Calculated properties

formula  symmetry  case  method  remark  result
SiGe2P4  P21/m  -  GGA-PBEsol  -  volume per atom 22.4 Å³ per atom
breithauptite (NiSb)  P63/mmc  -  GGA-PBE  -  lowest zone-center optical phonon frequency (negative if imaginary) 122.9 1/cm
In3SbTe6  R3m  -  r2SCAN+D3(BJ)  -  volume per atom 31.6 Å³ per atom
K2AgInF6  Fm-3m  -  PET-OMat-S+D3(BJ) (machine-learned potential)  -  compression modulus 46 GPa
Ba4MgZnAs4  I222  -  PBE+D3(BJ)  doubtful: it includes the strain energy of another functional's geometry  formation enthalpy -0.98 eV atom⁻¹
LiPd  P-6m2  -  PET-OMAD-S (machine-learned potential)  without LO-TO splitting  maximum zone-center phonon frequency (no LO-TO splitting) 411 1/cm
NbTi2C2Si  P-6m2  -  PET-OMat-S (machine-learned potential)  -  formation enthalpy -0.78 eV atom⁻¹
Hf3SiO8  Cmmm  Pmmn ordering  GGA-PBE  -  formation enthalpy -3.26 eV atom⁻¹